Computed values

## ThAu2Ge2 (P4/nmm)
GGA-PBEsol results
volume: 20 Å³ per atom

## orthorhombic GaScSb$_2$ (No. 20)
GGA-PBEsol results
energy of formation: -0.5 eV per atom

## orthorhombic SnGe (No. 53), (001) biaxial strain, ε = -0.5%
WC results
volume: 29 Å³ per atom

## SnTiHf$_2$S$_8$, nanosheet, uniaxial strain of +0.5% in the sheet plane, transverse to the shortest primitive vector
GGA-PBE results
ionization potential: 6.4 eV